Computed values

Q: What does r2SCAN+rVV10//rev-vdW-DF2 give for HCOOH(ad) → COOH(ad) + H(ad) on EtCp/Ru(10-15) (EtCp precoverage 1.8 × 10¹⁴ cm⁻²) (1.69 nm² cell) (remark: the same calculation in rev-vdW-DF2 missed its lab check on clean surfaces' barriers; the clean surface was searched harder than the layer; the saddle is mainly another motion than the bond's breaking; the clean surface's cell may differ in width; the clean surface's value is doubtful)?
A: The change in transition-state energy from the clean surface, with both energies relative to the gas is -0.04 eV.